Calculated properties

monoclinic ZrS₃ (zirconium trisulphide) (#11), Fe_S center (site 1 of 3), 8.33% Fe-doped by r2SCAN+rVV10 -> total spin moment per cell 2 Bohr magnetons, maximum site-projected spin moment 2.578 Bohr magnetons
rhombohedral LiF₂H (#166), V_H⁰ center, 32-site supercell by mBEEF -> total spin moment per cell 1 Bohr magnetons, maximum site-projected spin moment 0.465 Bohr magnetons
α-Cs2CdI4 (P21/m), neutral I vacancy (3-fold site), 28-atom cell by r2SCAN -> total spin moment per cell 1 Bohr magnetons, maximum site-projected spin moment 0.307 Bohr magnetons
chalcopyrite AgInSe2 (I-42d), Sc substituting for Ag, 1 in 10 by r2SCAN (remark: doubtful: the moment doesn't fit the electron count, so bands are partly filled on this k-mesh) -> total spin moment per cell 1.499 Bohr magnetons, maximum site-projected spin moment 0.387 Bohr magnetons
monoclinic NbCl₃Br (#12), V_Cl⁰ center (2-fold site), 30-site supercell by r2SCAN+rVV10 -> total spin moment per cell 1 Bohr magnetons, maximum site-projected spin moment 0.150 Bohr magnetons
6H-zinc monosulfide (#186), As_Zn center (site 2 of 3), site fraction 1/24 by r2SCAN -> total spin moment per cell 1 Bohr magnetons, maximum site-projected spin moment 0.384 Bohr magnetons
monoclinic La₃BiO₃ (#12), Hf_La center (site 1 of 3), site fraction 1/18 by r2SCAN -> total spin moment per cell 1 Bohr magnetons, maximum site-projected spin moment 0.041 Bohr magnetons
trigonal GaAlPSb (#156), Ga_P⁰ center (site 1 of 3), 48-site supercell by PBEsol (remark: doubtful: the moment doesn't fit the electron count, so bands are partly filled on this k-mesh) -> total spin moment per cell 1.333 Bohr magnetons, maximum site-projected spin moment 0.158 Bohr magnetons
tetragonal CaRuO₄ (#141), Hᵢ⁰ center, 48-site supercell by r2SCAN -> total spin moment per cell 1 Bohr magnetons, maximum site-projected spin moment 0.892 Bohr magnetons
MoMnF5 (C2/c), neutral F vacancy (site 2 of 3), 28-atom cell by MGGAC -> total spin moment per cell 7.029 Bohr magnetons, maximum site-projected spin moment 4.632 Bohr magnetons
triclinic Cu₂ZrSSeTe (#2), Cu_S⁰ center, 24-site supercell by r2SCANh -> total spin moment per cell 1 Bohr magnetons, maximum site-projected spin moment 0.221 Bohr magnetons
monoclinic Cs₂GeSe₃ (#12), I_Se center (site 1 of 3), site fraction 1/18 by AM05 -> total spin moment per cell 1 Bohr magnetons, maximum site-projected spin moment 0.125 Bohr magnetons
trigonal SrRuCoO₆ (#149), Ruᵢ⁰ center, 27-site supercell by r2SCAN -> total spin moment per cell 2.916 Bohr magnetons, maximum site-projected spin moment 1.706 Bohr magnetons
orthorhombic Cs₂Li₃GaO₄ (#72), Mn_Li center (site 2 of 2), site fraction 1/12 by PBEsol (remark: doubtful: the moment doesn't fit the electron count, so bands are partly filled on this k-mesh) -> total spin moment per cell 4.111 Bohr magnetons, maximum site-projected spin moment 3.549 Bohr magnetons
trigonal W₂SSe₃ (#156), V_W⁰ center (site 1 of 4), 48-site supercell by LDA (remark: doubtful: the moment doesn't fit the electron count, so bands are partly filled on this k-mesh) -> total spin moment per cell 0.663 Bohr magnetons, maximum site-projected spin moment 0.057 Bohr magnetons
trigonal InGaAsSb (#156), Zn_Ga center, site fraction 1/9 by r2SCANh -> total spin moment per cell 1.008 Bohr magnetons, maximum site-projected spin moment 0.056 Bohr magnetons
tetragonal Nb₁₄WFe (#123), V_Nb⁰ center (site 4 of 5), 32-site supercell by r2SCAN+rVV10 (remark: doubtful) -> total spin moment per cell 1.55 Bohr magnetons
CdHgSTe (P3m1), neutral Hg vacancy (site 1 of 3), 36-atom cell by OFR2 (remark: doubtful: the moment doesn't fit the electron count, so bands are partly filled on this k-mesh) -> total spin moment per cell 0.552 Bohr magnetons, maximum site-projected spin moment 0.044 Bohr magnetons
triclinic Ba₂LaRuO₆ (#2), Br_O center (site 3 of 3), site fraction 1/18 by PBEsol (remark: not the ground state) -> total spin moment per cell 8 Bohr magnetons, maximum site-projected spin moment 1.515 Bohr magnetons
triclinic Ag₃MnP₂O₈ (#2), V_Ag⁰ center (5-fold site), 42-site supercell by r2SCAN+rVV10 -> total spin moment per cell 11 Bohr magnetons, maximum site-projected spin moment 3.458 Bohr magnetons
orthorhombic CaSiN₂ (calcium silicon nitride) (#33), Ge_N center (site 2 of 2), site fraction 1/16 by PBEsol -> total spin moment per cell 1 Bohr magnetons, maximum site-projected spin moment 0.238 Bohr magnetons
kesterite CZGeS, W_Zn center, site fraction 1/4 by LDA -> total spin moment per cell 0.029 Bohr magnetons, maximum site-projected spin moment 0.013 Bohr magnetons
cubic CsBaIrH₆ (#216), V_Cs⁰ center, 72-site supercell by PBEsol -> total spin moment per cell 1 Bohr magnetons, maximum site-projected spin moment 0.073 Bohr magnetons
huanzalaite (magnesium wolframate), vanadium on the magnesium site, site fraction 1/4 by PBEsol -> total spin moment per cell 3 Bohr magnetons, maximum site-projected spin moment 2.089 Bohr magnetons
M-type lutetium orthotantalate, Cd_Lu center, site fraction 1/4 by PBEsol -> total spin moment per cell 0.925 Bohr magnetons, maximum site-projected spin moment 0.090 Bohr magnetons
CsAgCl2 (P4/nmm), neutral Cu interstitial, 32-atom cell by HSE06 (remark: doubtful) -> total spin moment per cell 1 Bohr magnetons
gamma-tungstia, In_W center (site 2 of 2), site fraction 1/8 by PBEsol (remark: doubtful) -> total spin moment per cell 3 Bohr magnetons
CuBiSeTe, Se_Cu⁰ center in a sheet, 32-site supercell by LDA (remark: doubtful: the moment doesn't fit the electron count, so bands are partly filled on this k-mesh) -> total spin moment per cell 0.738 Bohr magnetons, maximum site-projected spin moment 0.122 Bohr magnetons
tetragonal FrLiPo (#129), Pt_Li center, site fraction 1/8 by AM05 (remark: doubtful: the moment doesn't fit the electron count, so bands are partly filled on this k-mesh) -> total spin moment per cell 0.842 Bohr magnetons, maximum site-projected spin moment 0.329 Bohr magnetons
monoclinic Li₂BrI (#8), Se_Br center (site 1 of 2), site fraction 1/12 by PBEsol -> total spin moment per cell 1 Bohr magnetons, maximum site-projected spin moment 0.489 Bohr magnetons
orthorhombic Ag₂CdSiS₄ (#31), Bi_Si center, site fraction 1/4 by OFR2 -> total spin moment per cell 0.997 Bohr magnetons, maximum site-projected spin moment 0.132 Bohr magnetons
beta-HCoO₂, V_Co⁰ center, 64-site supercell by r2SCAN+rVV10 -> total spin moment per cell 3 Bohr magnetons